Calculated properties

We ran HSE06-D3(BJ)//r2SCAN+rVV10 on the reaction AsH3(g) → AsH2* + H* (dissociative adsorption) at the two atoms of one dimer (bare Si and bare Si) on clean Si0.5Ge0.5(001) surface with (2×1) periodicity (2.46 nm² surface cell) (remark: r2SCAN+rVV10 missed its lab check on barriers; one random arrangement of the alloy) and found that its barrier height referenced to the adsorbed state is 0.78 eV, its saddle-point energy relative to the separated reactants is -0.47 eV and its reverse barrier height E_b,rev is 2.05 eV. When the reaction Si-H* + Si2Cl6 → Si-Si(SiCl3)Cl2* + HCl (ligand exchange on a hydrogen-ended surface; SiCl3 = trichlorosilyl) on Si(100)-2×1 with both atoms of every dimer capped by a single H (1.18 nm² surface cell) is calculated with RPBE//r2SCAN+rVV10 (remark: not checked against measurements), the barrier height referenced to the adsorbed state is 2.15 eV, the saddle-point energy relative to the separated reactants is 2.71 eV, the barrier for the back reaction of the adsorbed products is 1.02 eV and the overall energy barrier including desorption (largest rise from any state to a later one) is 2.71 eV.